Ni3 P4 Ru3 Sc1 (space group Pm, #6), (100) slab; PET-MAD (on structures that it relaxed, not DFT); dissociative adsorption barrier of gas-phase CO (MLIP, on MLIP-relaxed structures): 1.35 eV; MLIP activation barrier Ea for dissociation of adsorbed CO at MLIP-optimized geometries: 3.33 eV